DFT results

[r2SCAN+rVV10] Te-substitutional Bi in freestanding ML 2H-MoTe2 (remark: such values missed their lab check): (+/0) charge transition level above the VBM = -0.16 eV, (+/0) charge transition level below the CBM = 1.33 eV, charge-state transition energy E(+1/0) on the absolute vacuum scale = -5.23 eV, (0/-) charge transition level above the VBM = 0.44 eV, (0/-) charge transition level below the CBM = 0.73 eV, charge-state transition energy E(0/-1) on the absolute vacuum scale = -4.63 eV
[HSE06] interstitial S inside the layer in free-standing monolayer WSSe (Janus 2H) (remark: the same atoms are lower as another defect; such values missed their lab check): (0/-) charge transition level above the VBM = 2.42 eV, (0/-) charge transition level below the CBM = -0.18 eV, charge-state transition energy E(0/-1) on the absolute vacuum scale = -3.39 eV, (-/2-) charge transition level above the VBM = 2.56 eV, (-/2-) charge transition level below the CBM = -0.32 eV, charge-state transition energy E(-1/-2) on the absolute vacuum scale = -3.26 eV